Computed values

[LAK on r2SCAN geometries] non-crystalline Ga-Zn oxide of metal composition Ga:Zn = 1:1, Ga atom (bonded to 5 O at 1.82 to 2.32 Å), defect-free quenched configuration #1 (remark: such values missed their lab check; a learned potential made the glass): gallium-71 quadrupolar coupling C_Q = -26.1 MHz
[harmonic transition-state theory on rev-vdW-DF2] reaction Rh(cod)(Cp)* → Rh(cyclo[CCHCHCHCH])(cod)* + H* on Rh(111) precovered with 10.2 H per nm², 1.57 nm² cell, cod: 1,5-cyclooctadiene (remark: this method missed its lab check on clean surfaces' barriers; the barrier may be too high, as the path starts above the reactants' lowest state; may be too fast, as any rise to the separated fragments isn't counted): log10 of the forward rate constant in s⁻¹ at 200 °C = 9.9, log10 of the forward rate constant in s⁻¹ at 300 °C = 10.5, log10 of the forward rate constant in s⁻¹ at 400 °C = 10.9
[r2SCAN on r2SCAN+rVV10 geometries] SiO2 in non-crystalline form, one CO2 molecule, closest guest–host pair C···O at 2.55 Å, in one cell's bottleneck, bounded by a ring of 7 Si plus 7 O and centred 2.06 Å from the nearest atom of the glass without the guest (remark: not checked against measurements; a learned potential made the glass): activation energy of permeability (peak of the lowest-barrier path across the glass, gas-phase reference) = 0.93 eV, diffusion energy barrier ΔE_diff (top of the easiest pathway through the glass, with the lowest-energy site as zero) = 1.10 eV
[harmonic transition-state theory on r2SCAN+rVV10//rev-vdW-DF2] SiCl3OH* → SiCl3* + OH* on Ru/Si-terminated RuSi(110) with the CsCl structure (remark: the same calculation in rev-vdW-DF2 missed its lab check on barriers; DFT didn't follow the whole path): log10 of the forward rate constant in s⁻¹ at 200 °C = 3.6, log10 of the forward rate constant in s⁻¹ at 300 °C = 5.2, log10 of the forward rate constant in s⁻¹ at 400 °C = 6.3, log10 of the site-normalized backward rate constant in s⁻¹ at unit coverages, 300 °C = 2.7, log10 of the reaction probability per incident gas molecule at 300 °C = -6.0
[r2SCAN+rVV10] free-standing (100) slab of tetragonal (P42/nmc) Hf0.5Zr0.5O2 with 16 cation layers, indices in the a, b, c = 3.6, 3.6, 5.2 Å setting, Hf/Zr alternating plane by plane, adsorbate-free (remark: not checked against measurements): surface energy (mean of both faces) = 1.68 J/m2, ΔE vs. bulk monoclinic (P21/c) = 338.0 meV per cation, total energy of the corresponding bulk phase relative to the bulk m-phase (P21/c) = 94.5 meV per cation, absolute value of the vacuum-level discontinuity across the film = 0.00 eV
[r2SCAN on r2SCAN+rVV10 geometries] Mo(110), with half a layer of O in threefold hollows (2×1), O atom (bonded to H and C, and to 2 Mo of the surface) of intact adsorbed MeOH, coverage 0.89 per nm²: ground-state q_Bader(O) = -1.24 e, Bader atomic charge q(O) in the core-hole final state, hole charge counted = -0.85 e, core-hole-induced increase in the adsorbate's Bader electron count (overestimates CT) = 0.37
[r2SCAN+rVV10//rev-vdW-DF2] *CH3C(CH2)N → *CH3C(CH)N + *H on the Al/Ni-terminated NiAl(110) facet (remark: not checked against measurements): ΔE_rxn (species adsorbed separately) = -0.02 eV
[rev-vdW-DF2//r2SCAN+rVV10] hydrogen-terminated Si(001)-2×1 surface with SB steps in the rebonded configuration, reaction Si3H8(g) + H* → SiH3* + Si2H6(g) (exchange with a surface group; the molecule's Si atom gives one of its own H atoms to the leaving group, and takes the surface's) at a surface Si atom that is rebonded to a step, surface cell area 4.73 nm² (remark: not checked against measurements; a lower path may exist): activation energy from the adsorbed state = 1.77 eV, apparent activation energy (TS relative to the separated reactants) = 1.30 eV, backward barrier from the adsorbed products = 1.89 eV, energetic span of the reaction path, desorption included (largest rise from any state to a later one) = 1.77 eV